Simulation summary

We ran rev-vdW-DF2 on an adlayer of Cp on Si/Ti-terminated C54-TiSi2(131) (axes a < b < c) (surface cell area 1.84 nm²) (remark: not checked against measurements) and found that its adsorbate formation energy averaged over the layer, 0.5 nm⁻², with chemical potentials set by CH4(g) and H2(g) is 3.81 eV, its adsorbate formation energy averaged over the layer, 1.1 nm⁻², with chemical potentials set by CH4(g) and H2(g) is 3.81 eV, its adsorbate formation energy averaged over the layer, 1.6 nm⁻², with chemical potentials set by CH4(g) and H2(g) is 3.87 eV, its adsorbate formation energy averaged over the layer, 2.2 nm⁻², with chemical potentials set by CH4(g) and H2(g) is 4.04 eV, its adsorbate formation energy averaged over the layer, 2.7 nm⁻², with chemical potentials set by CH4(g) and H2(g) is 4.34 eV and its adsorbate formation energy averaged over the layer, 3.3 nm⁻², with chemical potentials set by CH4(g) and H2(g) is 4.58 eV.

We ran rev-vdW-DF2 on acac-covered Rh(100) (1.16 nm² cell, acac: acetylacetonate) (remark: not checked against measurements) and found that its E_f/adsorbate (mean) at 0.9 per nm², gas references CH4, H2O and H2 is 3.72 eV, its E_f/adsorbate (mean) at 1.7 per nm², gas references CH4, H2O and H2 is 3.55 eV, its E_f/adsorbate (mean) at 2.6 per nm², gas references CH4, H2O and H2 is 3.85 eV, its E_f/adsorbate (mean) at 3.4 per nm², gas references CH4, H2O and H2 is 4.37 eV and its E_f/adsorbate (mean) at 4.3 per nm², gas references CH4, H2O and H2 is 4.79 eV.

When an OH adlayer on Al-terminated D0₂₃ ZrAl3(110) (surface cell area 1.47 nm²) is calculated with r²SCAN+rVV10//rev-vdW-DF2 (remark: not checked against measurements; the surface itself rearranges; lies above a mixture of thinner and denser layers in rev-vdW-DF2), the adsorbate formation energy averaged over the layer, 8.2 nm⁻², with chemical potentials set by H2O(g) and H2(g) is -1.57 eV.

We ran rev-vdW-DF2 on an adlayer of CH3O on Al/Cu-terminated θ-CuAl2(101) (1.41 nm² cell) (remark: not checked against measurements; lies above a mixture of thinner and denser layers in rev-vdW-DF2) and found that its E_f/adsorbate (mean) at 2.8 per nm², gas references CH4, H2O and H2 is -0.16 eV.

When atomic silicon on η2-CuAl(001) with Al/Cu termination, b < c < a axis convention (surface cell area 1.23 nm²) is calculated with RPBE//rev-vdW-DF2 (remark: not checked against measurements; at best metastable in rev-vdW-DF2), the adsorbate formation energy averaged over the layer, 16.2 nm⁻², with chemical potentials set by SiH4(g) and H2(g) is 0.25 eV and the adsorbate formation energy averaged over the layer, 17.0 nm⁻², with chemical potentials set by SiH4(g) and H2(g) is 0.27 eV.

When atomic N overlayer on the Si-Ti co-terminated (0001) face of Ti5Si3 (surface cell area 1.44 nm²) is calculated with rev-vdW-DF2 (remark: not checked against measurements), the mean formation energy per adsorbate at 2.1 per nm², against N2(g) is -4.36 eV and the mean formation energy per adsorbate at 4.2 per nm², against N2(g) is -3.05 eV.